According to PBEsol, harmonic, COV₂ (#166) has a lowest Γ-point optical phonon frequency (PBEsol, negative if imaginary) of 223 cm-1, a highest Γ-point phonon frequency without LO-TO splitting (PBEsol) of 787 cm-1, a minimum phonon wavenumber over wave vectors that double the unit cell (DFT-PBEsol, negative when imaginary) of -48 cm-1, a GGA-PBEsol frequency of the leading phonon instability (negative, 0 if absent) of -48 cm-1 and a maximum phonon frequency (PBEsol) of 801 cm-1.